{"formula": "the reaction SiH4* + F* → SiH3* + HF* on Si-terminated TaSi2(10-12) precovered with 15.7 F per nm²", "case": "1.53 nm² cell", "xc": "rev-vdW-DF2", "remark": "not checked against measurements; the surface itself rearranges; the layer rearranges into a lower form than its reference; an adsorbed state may be short-lived; it may split as it lands; the layer rearranges into a higher form than its reference, and a lower one may exist; the layer has a lower arrangement that the search missed; the search may have missed a lower arrangement of the layer; may include a further rebuilding of the surface", "reaction energy with each species adsorbed separately [eV]": 1.53}
{"formula": "gas-phase dissociation PtMe3(NH2)⁺ → PtMe3⁺ + NH2", "xc": "ωB97M-V//ωB97X-D3(BJ)", "remark": "not checked against measurements", "ΔE of dissociation at 0 K [eV]": 1.48}
{"formula": "CoSi2", "sg": "Fm-3m, No. 225", "case": "randomly placed Cl atoms on Co sites, concentration 36% on the cobalt sublattice, 12.1 per 100 sites overall", "xc": "GGA-PBEsol", "remark": "the lattice partly rebuilt itself on relaxing; a cell changed shape, which a film might not allow; not fully relaxed", "smallest nearest-neighbour separation between chlorine atoms [Å]": 2.71, "minimum Cl–Co nearest-neighbor distance [Å]": 2.26, "minimum Cl–Si nearest-neighbor distance [Å]": 2.12, "smallest nearest-neighbour separation between cobalt atoms [Å]": 2.76, "minimum Co–Si nearest-neighbor distance [Å]": 2.12, "smallest nearest-neighbour separation between silicon atoms [Å]": 2.28}
{"formula": "wurtzite-structure ZnO with 8.33% of its cation sites occupied by Be", "case": "(0001)-oriented film at -1% biaxial strain, single Zn44Be4O48 special quasirandom structure, lowest unconstrained polarization-switching path found for 48 formula units", "xc": "GGA-PBEsol", "remark": "not checked against measurements", "polarisation switching barrier [meV per formula unit]": 59.7}